Simulation summary

HSE06 run on triclinic LaRhAl11 [P-1, No. 2] finished: electronic density of states near the Fermi level (within about 0.4 eV) = 0.323 states/eV per atom
MS-B86bl run on monoclinic TaVMo8Si6 [C2, No. 5], point defect v_Si^0 (next to 8 Mo and 2 Si), 32 atoms per supercell finished: electronic density of states near the Fermi level (within about 0.4 eV) = 0.647 states/eV per atom
PBEsol run on YbOs2 [P63/mmc] finished: electronic density of states near the Fermi level (within about 0.4 eV) = 2.947 states/eV per atom
rev-vdW-DF2 run on monoclinic Hf2ZrNbS8 [Pm, No. 6] finished: electronic density of states near the Fermi level (within about 0.4 eV) = 0.316 states/eV per atom
r²SCAN run on tetragonal TaIr3Al2 [P4/mmm, No. 123], point defect In_Al, 1 out of 8 finished: electronic density of states near the Fermi level (within about 0.4 eV) = 0.296 states/eV per atom
r2SCAN+D3(BJ) run on monoclinic Hf2Mo3Ge4 [P21/c, No. 14] finished: electronic density of states near the Fermi level (within about 0.4 eV) = 0.579 states/eV per atom
r2SCAN+SOC run on ScPd14Zn [P4/mmm], neutral Pd vacancy (site 4 of 5), 32-atom cell finished: electronic density of states near the Fermi level (within about 0.4 eV) = 0.990 states/eV per atom
PBEsol run on monoclinic TaMo7N8 [Cm, No. 8], point defect V_Mo^0 (site 3 of 5), 32 atoms per supercell finished: electronic density of states near the Fermi level (within about 0.4 eV) = 0.423 states/eV per atom
PBEsol run on monoclinic CeNbO4, point defect In_Nb, 1 out of 4 finished: electronic density of states near the Fermi level (within about 0.4 eV) = 1.435 states/eV per atom, spin polarization near the Fermi level = 56.26 %, total magnetization of the cell = 2 Bohr magnetons, maximum spin magnetic moment on a single atom = 0.511 Bohr magnetons
HSE06 run on cubic Bi2Pd [Fm-3m, No. 225], point defect V_Bi^0, 24 atoms per supercell finished: electronic density of states near the Fermi level (within about 0.4 eV) = 0.397 states/eV per atom
optB88-vdW run on Heusler TiCo2Al [Fm-3m, No. 225], point defect W_Ti, x_W = 25% finished: electronic density of states near the Fermi level (within about 0.4 eV) = 0.557 states/eV per atom, spin polarization near the Fermi level = 39.79 %, total magnetization of the cell = 6.04 Bohr magnetons, maximum spin magnetic moment on a single atom = 0.796 Bohr magnetons
optB88-vdW run on hexagonal Ti4N2PSb [P-6m2, No. 187], point defect Sb_P^0, 32 atoms per supercell finished: electronic density of states near the Fermi level (within about 0.4 eV) = 0.512 states/eV per atom
GFN1-xTB (tight binding) run on SnGe13C2 [Cm], neutral Ge vacancy (site 13 of 13), 48-atom cell (remark: doubtful: a label or description may not fit the structure that was computed) finished: electronic density of states near the Fermi level (within about 0.4 eV) = 0.184 states/eV per atom
PBEsol run on tetragonal Nb2Pd9Sb [P4/mmm, No. 123], point defect Mn_Nb, 1 out of 4 finished: electronic density of states near the Fermi level (within about 0.4 eV) = 0.506 states/eV per atom, spin polarization near the Fermi level = 0.86 %, total magnetization of the cell = 4.732 Bohr magnetons, maximum spin magnetic moment on a single atom = 4.120 Bohr magnetons
TASK run on Fe2PtNi2 [P4mm], Al substituting for Ni (site 1 of 4), 12.5% Al finished: electronic density of states near the Fermi level (within about 0.4 eV) = 0.755 states/eV per atom, spin polarization near the Fermi level = -54.61 %, total magnetization of the cell = 29.37 Bohr magnetons, maximum spin magnetic moment on a single atom = 3.144 Bohr magnetons
HSE06 run on trigonal Ba2Mg6Ga3 [P31m, No. 157], point defect Pb_Ga, 1 out of 9 finished: electronic density of states near the Fermi level (within about 0.4 eV) = 0.499 states/eV per atom